DFT-LDA predicts that BaTiO3 (perovskite, 8 f.u.) with Zn-for-Ti substitution (×1) and O vacancy (×1) (lowest-energy config. found, stress = 0, SG Cm, pseudocubic a ≤ b ≤ c) (remark: not checked against measurements; the cell is polar, so this may be a frozen ferroelectric's response; includes local shifts around the defects) has an ionic polarization P_ion (nominal charges) of 7.7 μC/cm².
DFT-LDA predicts that perovskite BaTiO3 with 1 Bi for Ba and 1 Li for Ba in 8 formula units (lowest arrangement found, stress-free, space group P4mm, pseudocubic axes a ≤ b ≤ c) (remark: not checked against measurements; the cell is polar, so this may be a frozen ferroelectric's response; includes local shifts around the defects) has an ionic polarization P_ion (nominal charges) of 36.2 μC/cm².
DFT-LDA gives perovskite SrZrO3 with 2 Ta for Zr and 1 Sr vacancy in 8 formula units (lowest arrangement found, stress-free, space group P1, pseudocubic axes a ≤ b ≤ c) (remark: not checked against measurements; the cell is polar, so this may be a frozen ferroelectric's response; includes local shifts around the defects) an ionic polarization P_ion (nominal charges) of 4.6 μC/cm².
r²SCAN+rVV10 predicts that rutile-phase TiO2 containing 1 Mg and 2 Sb in place of Ti atoms per 16 formula units (lowest-energy configuration found, relaxed to zero stress, space group Cm, parent rutile axes with a ≤ b) (remark: not checked against measurements; the rutile cell can't hold a distortion that may lower it; functionals disagree on whether it's polar; the cell is polar, so this may be a frozen ferroelectric's response; its symmetry isn't settled; undoped rutile TiO2 comes out much too soft; includes local shifts around the defects) has an ionic polarization P_ion (nominal charges) of 2.7 μC/cm².
GGA-PBEsol predicts that perovskite-phase BaTiO3 with Ta occupying 1 of the Ti sites and N occupying 1 of the O sites in 8 formula units (lowest-energy config. found, stress = 0, SG Cm, pseudocubic a ≤ b ≤ c) (remark: not checked against measurements; the cell is polar, so this may be a frozen ferroelectric's response; includes local shifts around the defects) has an ionic polarization P_ion (nominal charges) of 21.8 μC/cm².
GGA-PBEsol gives TiO2 (rutile phase, 16-f.u. supercell, 1 Ti replaced with Ce) (stress-free, space group Cm, the ideal rutile cell's axes a ≤ b) (remark: not checked against measurements; the rutile cell can't hold a distortion that may lower it; functionals disagree on how polar it is; the cell is polar, so this may be a frozen ferroelectric's response; its symmetry isn't settled; undoped rutile TiO2 comes out much too soft; includes local shifts around the defects) an ionic polarization P_ion (nominal charges) of 16.5 μC/cm².
GGA-PBEsol gives perovskite-phase CaTiO3 with Sr occupying 1 of the Ca sites and Zr occupying 1 of the Ti sites in 8 formula units (one special quasirandom structure, stress-free, space group P1, pseudo-cubic axes ordered a ≤ b ≤ c) (remark: not checked against measurements; the perovskite cell's tilts and polarity may come from its cation order; the cell is polar, so this may be a frozen ferroelectric's response; includes local shifts around the defects) an ionic polarization P_ion (nominal charges) of 8.4 μC/cm².
r²SCAN+rVV10 gives a perovskite CaTiO3 supercell of 8 formula units with 2 Ca replaced by Bi and another 1 Ca removed (lowest-energy ordering sampled, stress-free Pm structure, pseudocubic axes labeled so that a ≤ b ≤ c) (remark: not checked against measurements; the perovskite cell's tilts and polarity may come from its cation order; the cell is polar, so this may be a frozen ferroelectric's response; includes local shifts around the defects) an ionic polarization P_ion (nominal charges) of 18.1 μC/cm².
r²SCAN+rVV10 predicts that perovskite BaTiO3 with 1 Pb for Ba in 8 formula units (stress-free, space group R3m, pseudocubic axes a ≤ b ≤ c) (remark: not checked against measurements; the cell is polar, so this may be a frozen ferroelectric's response; includes local shifts around the defects) has an ionic polarization P_ion (nominal charges) of 25.3 μC/cm².